{"formula": "Mn₆AgZnN₂", "sg": "P4/mmm", "case": "+0.8% strain applied along the [100] axis", "xc": "MACE-MPA-0 (machine-learned potential)", "E_strain [meV per atom]": 0.383, "uniaxial stress (tension positive) [GPa]": 1.292}
{"formula": "Ba2ZrTiO6", "sg": "Amm2", "case": "+1% biaxial strain in the (001) plane", "xc": "rigid-ion Morse (force field)", "remark": "doubtful", "E_strain [meV per atom]": 2.812, "average in-plane normal stress (+ tensile, − compressive) [GPa]": 3.215}
{"formula": "NiAl₂In", "sg": "P2/m", "case": "(001) in-plane biaxial strain of +2.4%", "xc": "PET-OMAD-S (machine-learned potential)", "E_strain [meV per atom]": 6.371, "average in-plane normal stress (+ tensile, − compressive) [GPa]": 2.501}
{"formula": "beta-CoGa", "case": "+1.6% strain applied along the [111] axis", "xc": "PET-MAD-S 1.6 (machine-learned potential)", "E_strain [meV per atom]": 2.250, "uniaxial stress (tension positive) [GPa]": 3.827}
{"formula": "SnPbZrNbO6", "sg": "Imm2", "case": "-1.5% uniaxial strain along [100]", "xc": "SevenNet-l3i5 (machine-learned potential)", "E_strain [meV per atom]": 1.209, "uniaxial stress (tension positive) [GPa]": -1.747}
{"formula": "Ag₆GaSn", "sg": "Pmm2", "case": "(001) in-plane biaxial strain of +3%", "xc": "PET-MAD-S 1.6 (machine-learned potential)", "E_strain [meV per atom]": 7.797, "average in-plane normal stress (+ tensile, − compressive) [GPa]": 2.198}
{"formula": "ilmenite-type MnSnO3", "sg": "R-3", "case": "-1.5% biaxial strain in the (0001) plane", "xc": "SevenNet-l3i5 (machine-learned potential)", "E_strain [meV per atom]": 5.012, "average in-plane normal stress (+ tensile, − compressive) [GPa]": -4.290}
{"formula": "NaSbBr₂Cl₂", "sg": "Pm", "case": "(100) in-plane biaxial strain of +1%", "xc": "PET-MAD-S 1.6+D3(BJ) (machine-learned potential)", "E_strain [meV per atom]": 0.673, "average in-plane normal stress (+ tensile, − compressive) [GPa]": 0.351}
{"formula": "ordered Sn₀.₂₅Si₀.₇₅C", "sg": "P3m1", "case": "(0001) in-plane biaxial strain of -1.5%", "xc": "LAK", "E_strain [meV per atom]": 8.768, "average in-plane normal stress (+ tensile, − compressive) [GPa]": -7.936}
{"formula": "TaW3Ag", "sg": "Cm", "case": "+2% uniaxial strain along [001]", "xc": "EAM (force field)", "E_strain [meV per atom]": 6.031, "uniaxial stress (tension positive) [GPa]": 5.582}
{"formula": "Cu₁₂As₄S₁₃", "sg": "I4̄3m", "case": "(001) in-plane biaxial strain of +2%", "xc": "PET-OMAD-S (machine-learned potential)", "E_strain [meV per atom]": 3.748, "average in-plane normal stress (+ tensile, − compressive) [GPa]": 1.653}
{"formula": "rutile vanadium(IV) oxide", "case": "-1.2% strain applied along the [001] axis", "xc": "MACE-MPA-0 (machine-learned potential)", "E_strain [meV per atom]": 0.968, "uniaxial stress (tension positive) [GPa]": -2.377}
{"formula": "ordered In₀.₅Ga₀.₅As", "sg": "Aem2", "case": "-1% strain applied along the [001] axis", "xc": "PBEsol", "E_strain [meV per atom]": 0.437, "uniaxial stress (tension positive) [GPa]": -0.499}
{"formula": "ferroelectric caesium dihydrogen phosphate", "case": "under biaxial strain of -2.4% in the (001) plane, other dimensions fixed", "xc": "PBEsol", "E_strain [meV per atom]": 5.603, "average in-plane normal stress (+ tensile, − compressive) [GPa]": -2.271}
{"formula": "germanium(II) selenide (GeSe)", "case": "nanosheet, isotropic in-plane strain of +1.6%", "xc": "MS2", "E_strain [meV per atom]": 3.147, "average in-plane stress σ_2D (+ tensile, − compressive) [N/m]": 0.814}
{"formula": "SrRuO3", "sg": "I4/mcm", "case": "+1.5% biaxial strain in the (110) plane", "xc": "MACE-MPA-0 (machine-learned potential)", "E_strain [meV per atom]": 4.382, "average in-plane normal stress (+ tensile, − compressive) [GPa]": 3.684}